chlorine-on-oxygen substitutional defect in InGaZnO₄ (amorphous, low density, 4.75 g/cm³), on a fourfold-coordinated O site with Zn (1.95, 2.00, 2.05 Å) and In (2.06 Å) neighbors in the pristine host; DD-PBE0 (remark: a learned potential made the glass; not checked against measurements; one site in one model; includes a lasting rearrangement of the glass); incorporation energy of ½Cl₂ into the O vacancy (initial charge 0, final charge +1, Fermi energy at the CBM, negative if exothermic) -1.46 eV; incorporation energy of ½Cl₂ into the O vacancy (initial charge +2, final charge +1, Fermi energy at the CBM, negative if exothermic) -3.04 eV